Computed values

We ran r²SCAN on ZnPt3O6 (space group Cmmm) and found that its 1D u_rms(Zn) at 0 K is 0.046 Å, its 1D u_rms(Pt) at 0 K is 0.024 Å and its 1D u_rms(O) at 0 K is 0.049 Å. When rhombohedral CsGeBr3 (space group R3m) is calculated with r²SCAN and r²SCAN+rVV10 (remark: signs depend on the cell's orientation), the lattice contribution to the linear electro-optic coefficient r51 is -29.4 pm/V, the lattice contribution to the linear electro-optic coefficient r33 is -16.8 pm/V, the lattice contribution to the linear electro-optic coefficient r22 is 18.4 pm/V and the lattice contribution to the linear electro-optic coefficient r13 is -13.9 pm/V. We ran r²SCAN on pyrochlore Ca2Sb2O7 and found that its average energy of the polar longitudinal-optic modes is 70 meV. When holes in the valence band of cubic RbPbCl3 is calculated with HSE06 with spin–orbit coupling, the S at carrier concentration 1e+18 cm⁻³ and T = 600 K is 357 uV/K, the S at carrier concentration 1e+19 cm⁻³ and T = 600 K is 174 uV/K and the S at carrier concentration 1e+20 cm⁻³ and T = 600 K is 59 uV/K. When electrons in CuHg2AlTe4 (space group Pmn21) is calculated with r²SCAN with spin–orbit coupling (remark: The undoped crystal's own electrons and holes change the coefficient by 10 μV/K or more up to 10¹⁸ per cm³ at 900 K, and the second set's often at heavier doping and lower temperature too. Those values hang on the gap, and on giving electrons and holes the same relaxation time. r2SCAN usually makes a gap too narrow. HSE06 gives these bands a gap of 0.80 eV), the S at carrier concentration 1e+18 cm⁻³ and T = 900 K is -216 uV/K, the S at carrier concentration 1e+19 cm⁻³ and T = 900 K is -178 uV/K and the S at carrier concentration 1e+20 cm⁻³ and T = 900 K is -142 uV/K. We ran r²SCAN+rVV10 on HgCdTe2 (space group Pnma) (at 300 K) and found that its κ_lat is 0.36 W m-1 K-1, its monoisotopic lattice thermal conductivity is 0.36 W m-1 K-1, its lattice thermal conductivity at a grain size of 100 nm is 0.33 W m-1 K-1, its lattice thermal diffusivity αL is 0.35 mm²/s, its CV/V is 1.01 MJ/(m³ K) and its heat-capacity-weighted mean anharmonic linewidth relative to frequency (%) is 7.7. When α-CsSnBr3 is calculated with r²SCAN+rVV10 and r²SCAN, the electron Fröhlich coupling constant is 1.70, the polaron binding energy for electrons is 34 meV, the effective mass of the electron polaron is 0.39 m₀, the Fröhlich α (holes) is 0.714, the h⁺ polaron binding energy is 14 meV and the hole polaron effective mass is 0.049 m₀. When MgMnP4O12 (space group C2/c) (temperature: 300 K) is calculated with r²SCAN+U, the κ_lat (a axis) is 1.6 W m-1 K-1, the phonon thermal conductivity along b is 2.0 W m-1 K-1 and the c-axis phonon thermal conductivity kph is 1.6 W m-1 K-1.